{"compound": "rhombohedral Cs-Pd-Sn compound Cs2Pd2Sn", "space_group": "R-3m, rhombohedral", "method": "r2SCAN+rVV10", "remark": "the magnetic order is undecided", "magnetic moment [Bohr magnetons per atom]": 0.07}
{"compound": "orthorhombic scandium bismuth telluride (Sc2BiTe)", "space_group": "Pbcm, orthorhombic", "method": "r2SCAN+rVV10", "magnetic moment [Bohr magnetons per atom]": 0.00}
{"compound": "trigonal magnesium antimonide", "space_group": "P-3m1, trigonal", "method": "r2SCAN+rVV10", "magnetic moment [Bohr magnetons per atom]": 0.00}
{"compound": "Sc3AsS2", "space_group": "Immm", "method": "r2SCAN", "magnetic moment [Bohr magnetons per atom]": 0.00}